InKS₂ in Pna2₁ / r²SCAN / unit-cell parameter a: 6.537 angstrom / unit-cell edge length b: 10.70 angstrom / lattice parameter c: 6.539 angstrom / mass density: 3.168 g/cc / average nearest-neighbour interatomic distance: 2.622 angstrom / average distance d_avg from In to the 4 nearest atoms: 2.479 angstrom
AlInPSb in P222₁, As_{Sb} center, 1 in 8 / r²SCAN / unit-cell parameter a: 5.995 angstrom / unit-cell edge length b: 5.997 angstrom / lattice parameter c: 5.977 angstrom / average nearest-neighbor distance at the 4-coordinate dopant site: 2.555 angstrom / ΔV_atom/V_atom: -1.498 %
CsB2TaO6 in Pmn21, Hf substituting for Ta, 1 in 4 / r²SCAN / unit-cell parameter a: 7.578 angstrom / unit-cell edge length b: 4.014 angstrom / lattice parameter c: 9.849 angstrom / average nearest-neighbor distance at the 6-coordinate dopant site: 2.057 angstrom / ΔV_atom/V_atom: 2.405 %
GaRhV₆ in Pm-3 / r²SCAN / unit-cell parameter a: 4.746 angstrom
Ir2Co3PtAl2 in Pmmm / GGA-PBEsol / unit-cell parameter a: 3.761 angstrom / unit-cell edge length b: 3.640 angstrom / lattice parameter c: 7.404 angstrom / mass density: 13.28 g/cc / average nearest-neighbour interatomic distance: 2.556 angstrom / average distance d_avg from Pt to the 12 nearest atoms: 2.657 angstrom
Ba₂LaNbO₆ in C2/m / r²SCAN / unit-cell parameter a: 10.53 angstrom / unit-cell edge length b: 6.092 angstrom / lattice parameter c: 6.171 angstrom / angle between the a and c axes of the conventional cell: 125.1 degrees
NbPtSi in Pnma, Co_{Pt} center, 1 in 8 / r²SCAN / unit-cell parameter a: 6.442 angstrom / unit-cell edge length b: 3.790 angstrom / lattice parameter c: 7.341 angstrom / average nearest-neighbor distance at the 4-coordinate dopant site: 2.342 angstrom / ΔV_atom/V_atom: -1.666 %
CuSi₃Sr in I4mm / r²SCAN / unit-cell parameter a: 4.263 angstrom / lattice parameter c: 9.855 angstrom
Al₈Mo₃ in C2/m, Zn_{Al} center (site 4 of 4), 1 in 24 / r²SCAN / unit-cell parameter a: 9.168 angstrom / unit-cell edge length b: 3.641 angstrom / lattice parameter c: 10.00 angstrom / average nearest-neighbor distance at the 12-coordinate dopant site: 2.751 angstrom / ΔV_atom/V_atom: -0.210 %
Ir₈Mg, (110) surface slab, about 12 Å thick ({100} on the underlying cubic axes) / GGA-PBEsol / unit-cell parameter a: 3.847 angstrom / unit-cell edge length b: 11.53 angstrom / average nearest-neighbour interatomic distance: 2.646 angstrom / thickness excluding van der Waals radii: 9.424 angstrom
MgZnGe3O8 in Cm, Sb substituting for Ge (site 1 of 2), 16.7% Sb / r²SCAN / unit-cell parameter a: 10.01 angstrom / unit-cell edge length b: 5.725 angstrom / lattice parameter c: 5.073 angstrom / average nearest-neighbor distance at the 6-coordinate dopant site: 2.087 angstrom / ΔV_atom/V_atom: 4.968 %
AlBiLa₆ in P4/mmm, Ga_{Al} center, 1 in 4 / r²SCAN / unit-cell parameter a: 5.025 angstrom / lattice parameter c: 10.06 angstrom / average nearest-neighbor distance at the 12-coordinate dopant site: 3.501 angstrom / ΔV_atom/V_atom: -0.395 %
Pt₂S₃Se in Cm / HSE06+D3 / unit-cell parameter a: 12.06 angstrom / unit-cell edge length b: 3.576 angstrom / lattice parameter c: 6.193 angstrom / mass density: 8.181 g/cc / average nearest-neighbour interatomic distance: 2.388 angstrom / angle between the a and c axes of the conventional cell: 120.8 degrees
As₄GaIn₃ in Amm2, Ge_{Ga} center, 1 in 4 / r²SCAN / unit-cell parameter a: 4.270 angstrom / unit-cell edge length b: 16.97 angstrom / lattice parameter c: 12.02 angstrom / average nearest-neighbor distance at the 4-coordinate dopant site: 2.537 angstrom / ΔV_atom/V_atom: 0.931 %
Cd8Se7Te in Pm, As substituting for Se (site 4 of 5), 1 in 14 / r²SCAN / unit-cell parameter a: 7.187 angstrom / unit-cell edge length b: 8.625 angstrom / lattice parameter c: 7.624 angstrom / average nearest-neighbor distance at the 4-coordinate dopant site: 2.597 angstrom / ΔV_atom/V_atom: -0.218 %
AgO₃V in P1, Ta_{V} center (site 3 of 4), 1 in 8 / r²SCAN / unit-cell parameter a: 3.589 angstrom / unit-cell edge length b: 8.065 angstrom / lattice parameter c: 9.192 angstrom / average nearest-neighbor distance at the 4-coordinate dopant site: 1.896 angstrom / ΔV_atom/V_atom: 1.536 %
C11b AlCr₂ in I4/mmm, Cu_{Cr} center, 1 in 18 / r²SCAN / unit-cell parameter a: 2.918 angstrom / lattice parameter c: 8.703 angstrom / average nearest-neighbor distance at the 4-coordinate dopant site: 2.481 angstrom / ΔV_atom/V_atom: -0.016 %
W3Mo2S7Se3 in Cm, P substituting for S (site 5 of 7), 1 in 14 / r²SCAN+D3(BJ) / unit-cell parameter a: 23.96 angstrom / unit-cell edge length b: 3.224 angstrom / lattice parameter c: 7.210 angstrom / average nearest-neighbor distance at the 3-coordinate dopant site: 2.423 angstrom / ΔV_atom/V_atom: -0.976 %
At₂Sn, Al_{Sn} center in a sheet, 1 in 12 / r²SCAN / unit-cell parameter a: 4.576 angstrom / thickness excluding van der Waals radii: 3.883 angstrom / average nearest-neighbor distance at the 6-coordinate dopant site: 3.087 angstrom / relative change in area per atom: -0.929 %
In₅P₃S₃ in Pm, Sb_{P} center (site 2 of 2), 1 in 9 / r²SCAN / unit-cell parameter a: 4.134 angstrom / unit-cell edge length b: 12.39 angstrom / lattice parameter c: 5.893 angstrom / average nearest-neighbor distance at the 4-coordinate dopant site: 2.751 angstrom / ΔV_atom/V_atom: 2.568 %
D03 Mn₃Si, Re_{Mn} center (next to 4 Mn and 4 Si), 1 in 24 / GGA-PBEsol (remark: doubtful) / unit-cell parameter a: 5.593 angstrom / average nearest-neighbor distance at the 8-coordinate dopant site: 2.481 angstrom / ΔV_atom/V_atom: 1.575 %
scheelite-type ScVO4 in I41/a, Ru substituting for Sc, 1 in 10 / r²SCAN / unit-cell parameter a: 4.839 angstrom / lattice parameter c: 10.70 angstrom / average nearest-neighbor distance at the 8-coordinate dopant site: 2.255 angstrom / ΔV_atom/V_atom: 0.161 %
Ti9FeAu17 in I4mm / r²SCAN / unit-cell parameter a: 10.25 angstrom / lattice parameter c: 8.524 angstrom
CoIr₂Sc₃Sn₃ in P-62m, Nb_{Sc} center, 1 in 9 / r²SCAN / unit-cell parameter a: 7.532 angstrom / lattice parameter c: 3.277 angstrom / average nearest-neighbor distance at the 13-coordinate dopant site: 2.993 angstrom / ΔV_atom/V_atom: -0.805 %